Q: What does PBEsol+D3(BJ) give for trigonal cadmium beryllium zinc sulfide CdBeZn2S4 [P3m1]?
A: The atomic volume is 19 Å3/atom.

Q: What does HSE06 give for orthorhombic ordered Na0.8Li0.2I [Immm] (remark: without LO-TO splitting)?
A: The top zone-centre optical mode is 203 1/cm.

Task: estimate the r2SCAN result for tetragonal Bi2BrLaO4 [P4/mmm] (-0.8% uniaxial strain along [100]).
Answer: lowest optical phonon frequency at Γ (imaginary shown as negative) 52.79 1/cm, average ε∞ 5.455 and long-wavelength index of refraction (isotropic average) 2.336

Task: estimate the PBEsol result for monoclinic tin zinc sulfide SnZnS2 [C2].
Answer: average distance from the Zn site to its 4 nearest neighbors 2.355 Å

Q: What does HSE06 give for fluorite-type Ga2Pt (+2% uniaxial strain along [001]) (remark: without LO-TO splitting)?
A: The top zone-centre optical mode is 170 1/cm.

Task: estimate the r2SCAN result for MoWO3 [R3c].
Answer: atomic volume 11 Å3/atom

Q: What does r2SCAN+D3(BJ) give for tetragonal FNS [P-421c] (at 4 GPa)?
A: The computed band-gap energy is 3.6 eV.

Q: What does HSE06 give for rock-salt TaC [Fm-3m] (+3% uniaxial strain along [111], other dimensions held)?
A: The electronic density of states near the Fermi level (within about 0.2 eV) is 0.266 states/eV per atom, the average vF is 11.31 10⁵ m/s, the strain energy per atom is 18.47 meV atom⁻¹ and the σ (uniaxial, tension positive) is 17.70 GPa.